Within PBEsol+DMFT, InVHfN [P3̄m1, #164] (keeping the HfTiInN lattice) is found to have a largest lasting moment of a d shell in the paramagnet of 0.273 μB, a largest instantaneous moment of a d shell of 1.840 μB and a mass enhancement of the quasiparticles of 1.249.

Within PBEsol+DMFT, 1T-PdSe₂ is found to have a largest lasting moment of a d shell in the paramagnet of 0.032 μB, a largest instantaneous moment of a d shell of 0.953 μB and a mass enhancement of the quasiparticles of 1.035.

Within PBEsol+DMFT, In₄Mo [Im3̄m, #229] is found to have a largest lasting moment of a d shell in the paramagnet of 0.077 μB, a largest instantaneous moment of a d shell of 1.790 μB and a mass enhancement of the quasiparticles of 1.101.

Within PBEsol+DMFT, Ru2GeAl [P4/mmm] is found to have a largest lasting moment of a d shell in the paramagnet of 0.092 μB, a largest instantaneous moment of a d shell of 1.408 μB and a mass enhancement of the quasiparticles of 1.138.

V8Pd [I4/mmm] (at 1.5 GPa) was studied in PBEsol+DMFT, where its largest lasting moment of a d shell in the paramagnet equals 0.222 μB, its largest instantaneous moment of a d shell equals 1.918 μB and its mass enhancement of the quasiparticles equals 1.292.

Within PBEsol+DMFT, W₃Nb₂ [R3̄m, #166] is found to have a largest lasting moment of a d shell in the paramagnet of 0.059 μB, a largest instantaneous moment of a d shell of 1.705 μB and a mass enhancement of the quasiparticles of 1.037.

Within PBEsol+DMFT, MoCuO₄-III (biaxially strained by -4.5% in the (010) plane, cell otherwise fixed) (remark: not the ground state) is found to have a largest lasting moment of a d shell in the paramagnet of 0.827 μB and a largest instantaneous moment of a d shell of 0.946 μB.

anti-CdI2-type Ti2O [P-3m1] (+2% uniaxial strain along [1-100]) was studied in PBEsol+DMFT, where its largest lasting moment of a d shell in the paramagnet equals 0.078 μB, its largest instantaneous moment of a d shell equals 1.576 μB and its mass enhancement of the quasiparticles equals 1.224.

SrRu2As2 [I4/mmm] was studied in PBEsol+DMFT, where its largest lasting moment of a d shell in the paramagnet equals 0.035 μB, its largest instantaneous moment of a d shell equals 1.449 μB and its mass enhancement of the quasiparticles equals 1.107.

Hf3NbPd8 [Immm] was studied in PBEsol+DMFT, where its largest lasting moment of a d shell in the paramagnet equals 0.124 μB, its largest instantaneous moment of a d shell equals 1.709 μB and its mass enhancement of the quasiparticles equals 1.027.

Within PBEsol+DMFT, Sc2MoB6 [P6/mmm] is found to have a largest lasting moment of a d shell in the paramagnet of 0.170 μB, a largest instantaneous moment of a d shell of 1.732 μB and a mass enhancement of the quasiparticles of 1.108.

Within PBEsol+DMFT, B19 PtTi [Pmma, #51] (uniaxial strain ∥ [001]: +1.5%) is found to have a largest lasting moment of a d shell in the paramagnet of 0.213 μB, a largest instantaneous moment of a d shell of 1.613 μB and a mass enhancement of the quasiparticles of 1.201.

ordered Ge₀.₅Sn₀.₅VC [P3m1, #156] was studied in PBEsol+DMFT, where its largest lasting moment of a d shell in the paramagnet equals 1.550 μB, its largest instantaneous moment of a d shell equals 2.396 μB and its mass enhancement of the quasiparticles equals 2.219.

Within PBEsol+DMFT, Fe₂TlNaS₄ [Cm, #8] (remark: not the ground state) is found to have a largest lasting moment of a d shell in the paramagnet of 0.871 μB, a largest instantaneous moment of a d shell of 2.000 μB and a mass enhancement of the quasiparticles of 1.909.

Within PBEsol+DMFT, CoFeBaP₂ [I4̄m2, #119] is found to have a largest lasting moment of a d shell in the paramagnet of 0.165 μB, a largest instantaneous moment of a d shell of 1.705 μB and a mass enhancement of the quasiparticles of 1.235.

AlFeCo₂ [P4/mmm, #123] was studied in PBEsol+DMFT, where its largest lasting moment of a d shell in the paramagnet equals 2.442 μB and its largest instantaneous moment of a d shell equals 2.683 μB.

In₂NiS₄ [C2/m, #12] was studied in PBEsol+DMFT, where its largest lasting moment of a d shell in the paramagnet equals 1.802 μB and its largest instantaneous moment of a d shell equals 1.868 μB.

Fe5Sn [Cmmm] was studied in PBEsol+DMFT, where its largest lasting moment of a d shell in the paramagnet equals 2.333 μB and its largest instantaneous moment of a d shell equals 2.622 μB.

AlNiMoW [F4̄3m, #216] (keeping the TaMoNiAl lattice) was studied in PBEsol+DMFT, where its largest lasting moment of a d shell in the paramagnet equals 0.146 μB, its largest instantaneous moment of a d shell equals 1.671 μB and its mass enhancement of the quasiparticles equals 1.228.

ordered Hf₀.₇₅Ti₀.₂₅Se₁.₂₅Te₀.₇₅ [P3m1, #156] (under 4 GPa pressure) was studied in PBEsol+DMFT, where its largest lasting moment of a d shell in the paramagnet equals 0.099 μB, its largest instantaneous moment of a d shell equals 1.508 μB and its mass enhancement of the quasiparticles equals 1.064.

Within PBEsol+DMFT, Al₈NiTi₂ [P4/mmm, #123] is found to have a largest lasting moment of a d shell in the paramagnet of 0.163 μB, a largest instantaneous moment of a d shell of 1.655 μB and a mass enhancement of the quasiparticles of 1.116.

NiPtFe [I4mm, #107] ((110) plane strained biaxially by +1.6%) was studied in PBEsol+DMFT, where its largest lasting moment of a d shell in the paramagnet equals 2.609 μB and its largest instantaneous moment of a d shell equals 2.826 μB.

Within PBEsol+DMFT, MoZnF₆ [R3̄, #148] is found to have a largest lasting moment of a d shell in the paramagnet of 1.871 μB and a largest instantaneous moment of a d shell of 2.094 μB.

NbS₂ [R3̄m, #166] was studied in PBEsol+DMFT, where its largest lasting moment of a d shell in the paramagnet equals 0.154 μB, its largest instantaneous moment of a d shell equals 1.676 μB and its mass enhancement of the quasiparticles equals 1.117.

Within PBEsol+DMFT, Fe3Al2Pb [P-6m2] is found to have a largest lasting moment of a d shell in the paramagnet of 1.551 μB, a largest instantaneous moment of a d shell of 2.187 μB and a mass enhancement of the quasiparticles of 4.134.

Within PBEsol+DMFT, Ag2CoSn [P63/mmc] (on the lattice of Mg2CoSn) is found to have a largest lasting moment of a d shell in the paramagnet of 0.723 μB, a largest instantaneous moment of a d shell of 1.494 μB and a mass enhancement of the quasiparticles of 2.123.

Within PBEsol+DMFT, Mo3WTe8 [P-6m2] is found to have a largest lasting moment of a d shell in the paramagnet of 0.000 μB and a largest instantaneous moment of a d shell of 1.782 μB.

Within PBEsol+DMFT, D022 VPt3 [I4/mmm] is found to have a largest lasting moment of a d shell in the paramagnet of 0.658 μB, a largest instantaneous moment of a d shell of 1.976 μB and a mass enhancement of the quasiparticles of 1.399.

VTiS₄ [P2/m, #10] was studied in PBEsol+DMFT, where its largest lasting moment of a d shell in the paramagnet equals 0.655 μB, its largest instantaneous moment of a d shell equals 1.857 μB and its mass enhancement of the quasiparticles equals 1.493.

Within PBEsol+DMFT, AuNi₄ [R3̄m, #166] is found to have a largest lasting moment of a d shell in the paramagnet of 0.411 μB, a largest instantaneous moment of a d shell of 1.043 μB and a mass enhancement of the quasiparticles of 2.745.

Within PBEsol+DMFT, FeCuN [P4/nmm] (at 8 GPa) is found to have a largest lasting moment of a d shell in the paramagnet of 3.259 μB and a largest instantaneous moment of a d shell of 3.467 μB.

Within PBEsol+DMFT, OsNbP [F4̄3m, #216] is found to have a largest lasting moment of a d shell in the paramagnet of 0.027 μB and a largest instantaneous moment of a d shell of 1.641 μB.